Neutral V_{Ca} in LiCaCl₃ (R3c, no. 161) (40-atom supercell) was studied in r²SCAN, where its average nearest-neighbor outward relaxation at the defect site equals 0.090 angstrom and its displacement d_max of the most displaced host atom equals 0.659 angstrom. The (11-20) face of WSiC₂ (R3m, no. 160) (9.3 Å thick film) was studied in PBEsol, where its work function Φ equals 4.72 eV. MgYAu₂ (P4/mmm, no. 123) was studied in MACE-MPA-0 (machine-learned potential), where its incompressibility equals 63 GPa. Within PET-OMat-S (machine-learned potential), Cs₂ThI₆ (Fm-3m, no. 225) is found to have an enthalpy of formation of -1.58 eV per atom. Within PBEsol, Ni_{Zn} in Mg₅Ag₂Zn (Pbam, no. 55) (substitution level 1/4) is found to have a DOS within ~0.4 eV of E_F of 0.319 states/eV per atom. The (100) face of Ag₄Zn₃ (I4/mmm, no. 139) (6.1 Å thick film) was studied in HISS, where its calculated energy band gap equals 0.00 eV. Within PBEsol, O substituting for B in BaIr2B2 (I4/mmm) (1 in 10) is found to have a substitution energy of -2.80 eV. Within HSE06, the (110) face of MgPt₈ (I4/mmm, no. 139) (11.7 Å thick film) is found to have a work function Φ of 5.55 eV. The (100) face of MgRh₂Ni (I-4m2, no. 119) (7.5 Å thick film) was studied in HSE06, where its work function Φ equals 4.39 eV. Neutral Hᵢ in Y₂Rh₅P₂ (P4/mmm, no. 123) (36-atom supercell) was studied in BLYP, where its DOS within ~0.4 eV of E_F equals 0.450 states/eV per atom. Within r²SCAN+D3(BJ)-ATM, a neutral Y interstitial in Y3Sc3In2N8 (Pm) (32-atom cell, from the pure elements) is found to have an E_f of 8.53 eV. Within r²SCAN, Al substituting for Ga in CaScGa (P4/nmm) (1 in 8) (remark: doubtful: the average over energy may be far from the value at the Fermi level itself, and can even change the other way) is found to have a DOS within ~0.4 eV of E_F of 0.572 states/eV per atom. The (010) face of Sc₂MnFeCGe₂ (Cm, no. 8) (7.3 Å thick film) was studied in PBEsol, where its work function Φ equals 4.20 eV. Within BEEF-vdW, LaAuZn2In (I-4m2) is found to have a DOS within ~0.4 eV of E_F of 0.658 states/eV per atom. Cl substituting for Te (3-fold site) in a sheet of As2Te3 (16.7% Cl) was studied in optPBE-vdW (remark: doubtful), where its work function Φ equals 5.11 eV. Within RS-DDH, MgZn₇O₈ (Cm, no. 8) is found to have a calculated max. energy gap near E_F of 3.133 eV and a calculated highest occupied to lowest unoccupied eigenvalue gap of 3.133 eV. The (010) face of Hf₂ZrRhAu₂Al₃ (Amm2, no. 38) (17.4 Å thick film) was studied in PBEsol, where its surface formation energy equals 2.09 J m⁻². The (10-10) surface of RbNiBr3 (P63/mmc) (18.8 Å film) was studied in HISS (remark: not the ground state), where its calculated energy band gap equals 4.08 eV. Within PBEsol, the (110) face of Hf₄PdCu (P4/mmm, no. 123) (4.5 Å thick film) is found to have a work function Φ of 3.91 eV. Within optPBE-vdW, the (100) surface of Pd8AgZn2 (C2/m) (19.6 Å film) is found to have a calculated energy band gap of 0.00 eV. The (11-20) face of BaSrZn₂SiSn (P3m1, no. 156) (8.9 Å thick film) was studied in HSE06, where its calculated smallest direct gap equals 0.656 eV. Sb_{Te} in Cd₅S₃Te₂ (Cm, no. 8) (substitution level 1/6) was studied in PBEsol (remark: doubtful: the moment doesn't fit the electron count, so bands are partly filled on this k-mesh), where its net μ_spin per cell equals 0.663 Bohr magnetons and its maximum local spin moment equals 0.157 Bohr magnetons. Nb3Au2 (I4/mmm) was studied in PBEsol, where its DOS within ~0.4 eV of E_F equals 0.645 states/eV per atom. Within MS0, Ni_{Pt} in TiCoPtAl (R3m, no. 160) (substitution level 1/8) is found to have a calculated highest occupied to lowest unoccupied eigenvalue gap of 0.000 eV.